Simulation summary

* In4AsP3 [P-43m], interstitial Mo, an ordered alloy, with the pure elements as reservoirs: HSE (remark: a lower state may be missing; a hybrid suits this metal reservoir poorly; not checked against measurements) formation energy (charge 0, Fermi level at VBM) 3.98 eV
* ZrHfO4 [Cmmm], substitutional B impurity at the O site (B(O)), on a 4j site surrounded by 2 Hf and 1 Zr atoms at 2.10 Å on average, atoms exchanged with the pure elemental phases: HSE (remark: not checked against measurements) formation energy (charge +3, Fermi level at VBM) -3.13 eV, formation energy (charge -3, Fermi level at VBM) 21.94 eV